Computed values

a-GaZnO (Ga:Zn = 5:1), O atom (bonded to 3 Ga; 3.52 Å from the defect) at an O vacancy holding two H (charge 0; as two H on metals; the missing O was bonded to 3 Ga; nearest metals Ga at 1.7 Å, Ga at 1.9 Å, Ga at 2.1 Å, Zn at 2.9 Å and Ga at 3.0 Å); HSE06 on r²SCAN geometries (remark: such values missed their lab check; a learned potential made the glass); ¹⁷O quadrupolar coupling constant C_Q 3.76 MHz
amorphous multicomponent oxide with In, Ga and Zn cations in a mole ratio of 1:4:1, O atom (bonded to 3 Ga; 2.28 Å from the defect) at an O vacancy holding two H (charge +2; as one H on metal and a hydroxyl; the missing O was bonded to 1 In, 1 Ga and 1 Zn; nearest metals Ga at 2.1 Å, Zn at 2.2 Å, In at 2.7 Å, Ga at 2.8 Å and Zn at 3.1 Å); r2SCAN (remark: such values missed their lab check; a learned potential made the glass); ¹⁷O quadrupolar coupling constant C_Q 5.81 MHz; electric field gradient asymmetry parameter 0.09
amorphous multicomponent oxide with In, Ga and Zn cations in a mole ratio of 2:3:1, O atom (bonded to 2 In and 2 Ga; 2.81 Å from the defect) at an O vacancy with one H 2.1 Å away (charge -1; as H on metal; the missing O was bonded to 1 In and 2 Ga; the metals nearest to the vacant site are Ga at 1.6 Å, Ga at 1.6 Å, In at 2.3 Å, Ga at 3.5 Å and Ga at 3.8 Å); r2SCAN (remark: such values missed their lab check; a learned potential made the glass; metals trap two of the electrons, and in HSE06 such forms are almost never as stable as charge +1); ¹⁷O quadrupolar coupling constant C_Q -3.74 MHz; electric field gradient asymmetry parameter 0.81
amorphous multicomponent oxide with In, Ga and Zn cations in a mole ratio of 1:3:2, O atom (bonded to 1 Ga and 3 Zn; 2.56 Å from the defect) at interstitial H (charge -1; as a hydroxyl; nearest metals Zn at 2.4 Å, Zn at 2.4 Å, Zn at 2.4 Å, Ga at 2.6 Å and In at 2.7 Å); LAK on r²SCAN geometries (remark: such values missed their lab check; a learned potential made the glass; metals trap two of the electrons, and in HSE06 such forms are almost never as stable as charge +1; includes a lasting rearrangement of the glass); ¹⁷O quadrupolar coupling constant C_Q -3.14 MHz
amorphous multicomponent oxide with In, Ga and Zn cations in a mole ratio of 4:1:1, O atom (bonded to 5 In; 3.20 Å from the defect) at an O vacancy (charge +2; the missing O was bonded to 3 In and 2 Zn; nearest metals In at 2.3 Å, Zn at 2.5 Å, In at 2.5 Å, Zn at 2.5 Å and In at 2.6 Å); r2SCAN (remark: such values missed their lab check; a learned potential made the glass; includes a lasting rearrangement of the glass); ¹⁷O quadrupolar coupling constant C_Q 2.62 MHz; electric field gradient asymmetry parameter 0.32
amorphous multicomponent oxide with In, Ga and Zn cations in a mole ratio of 2:1:2, O atom (bonded to 2 In and 2 Ga; 3.38 Å from the defect) at an O vacancy (charge 0; the missing O was bonded to 2 In and 1 Zn; nearest metals In at 1.9 Å, Zn at 2.3 Å, Zn at 2.6 Å, In at 2.7 Å and Zn at 3.2 Å); LAK on r²SCAN geometries (remark: such values missed their lab check; a learned potential made the glass; it may ionize in a larger cell); ¹⁷O quadrupolar coupling constant C_Q 3.54 MHz
a-InGaO (In:Ga = 1:2), O atom (bonded to 3 Ga at 1.83 to 1.88 Å), undefected host, quenched structure no. 5; r2SCAN (remark: such values missed their lab check; a learned potential made the glass); ¹⁷O quadrupolar coupling constant C_Q 5.35 MHz; electric field gradient asymmetry parameter 0.29
amorphous In-Ga-Zn oxide (In:Ga:Zn = 2:1:1), O atom (bonded to 3 In and 1 Ga; 3.13 Å from the defect) at an O vacancy holding one H (charge +1; as H on metal; the missing O was bonded to 3 In; nearest metals In at 1.9 Å, In at 2.1 Å, In at 2.3 Å, In at 3.1 Å and Ga at 3.3 Å); LAK on r²SCAN geometries (remark: such values missed their lab check; a learned potential made the glass); ¹⁷O quadrupolar coupling constant C_Q -2.23 MHz
a-InGaO (In:Ga = 2:1), O atom (bonded to 3 In; 2.07 Å from the defect) at an O vacancy holding two H (charge +2; as one H on metal and a hydroxyl; the missing O was bonded to 4 In; nearest metals In at 2.1 Å, In at 2.2 Å, In at 2.5 Å, In at 2.6 Å and Ga at 3.6 Å); r2SCAN (remark: such values missed their lab check; a learned potential made the glass); ¹⁷O quadrupolar coupling constant C_Q 5.92 MHz; electric field gradient asymmetry parameter 0.26
a-GaZnO (Ga:Zn = 1:1), O atom (bonded to 1 Ga and 3 Zn; 2.69 Å from the defect) at interstitial H (charge +1; as a hydroxyl; nearest metals Ga at 2.4 Å, Ga at 2.4 Å, Zn at 2.5 Å, Zn at 2.6 Å and Zn at 2.9 Å); LAK on r²SCAN geometries (remark: such values missed their lab check; a learned potential made the glass); ¹⁷O quadrupolar coupling constant C_Q 3.28 MHz
a-InGaO (In:Ga = 1:1), O atom (bonded to 3 Ga; 3.40 Å from the defect) at interstitial H (charge +1; as a hydroxyl; nearest metals Ga at 2.4 Å, Ga at 2.7 Å, In at 2.8 Å, In at 2.8 Å and In at 2.8 Å); LAK on r²SCAN geometries (remark: such values missed their lab check; a learned potential made the glass); ¹⁷O quadrupolar coupling constant C_Q 5.64 MHz
amorphous multicomponent oxide with In, Ga and Zn cations in a mole ratio of 1:3:6, O atom (bonded to 2 Ga and 1 Zn; to 2 Ga and 2 Zn without the defect; 3.09 Å from the defect) at interstitial H (charge -1; as H on metal; nearest metals Zn at 1.6 Å, Zn at 1.8 Å, Ga at 2.5 Å, Zn at 3.1 Å and Zn at 3.3 Å); HSE06 on r²SCAN geometries (remark: such values missed their lab check; a learned potential made the glass; usually not the lowest form at this charge); ¹⁷O quadrupolar coupling constant C_Q -3.20 MHz
amorphous In-Ga-Zn oxide (In:Ga:Zn = 3:2:1), O atom (bonded to 2 In and 2 Ga; 3.50 Å from the defect) at interstitial H (charge -1; as H on metal; nearest metals In at 1.8 Å, In at 1.9 Å, Zn at 3.0 Å, In at 3.2 Å and Ga at 3.2 Å); r2SCAN (remark: such values missed their lab check; a learned potential made the glass; usually not the lowest form at this charge; includes a lasting rearrangement of the glass); ¹⁷O quadrupolar coupling constant C_Q 4.99 MHz; electric field gradient asymmetry parameter 0.28
amorphous multicomponent oxide with In, Ga and Zn cations in a mole ratio of 1:2:1, O atom (bonded to 1 In and 2 Ga; 3.23 Å from the defect) at interstitial H (charge +1; as a hydroxyl; nearest metals Zn at 2.4 Å, Ga at 2.5 Å, In at 2.7 Å, Zn at 2.8 Å and Zn at 2.9 Å); HSE06 on r²SCAN geometries (remark: such values missed their lab check; a learned potential made the glass); ¹⁷O quadrupolar coupling constant C_Q 5.06 MHz
amorphous Ga2O3, O atom (bonded to 3 Ga; 2.78 Å from the defect) at an O vacancy (charge 0; the missing O was bonded to 2 Ga; nearest metals Ga at 1.4 Å, Ga at 1.6 Å, Ga at 2.7 Å, Ga at 3.6 Å and Ga at 3.6 Å); HSE06 on r²SCAN geometries (remark: such values missed their lab check; a learned potential made the glass); ¹⁷O quadrupolar coupling constant C_Q 6.77 MHz
amorphous In$_2$O$_3$, O atom (bonded to 3 In at 2.09 to 2.16 Å) (the higher in coupling of 2 such), undefected host, quenched structure no. 7; r2SCAN (remark: such values missed their lab check; a learned potential made the glass); ¹⁷O quadrupolar coupling constant C_Q 6.59 MHz; electric field gradient asymmetry parameter 0.48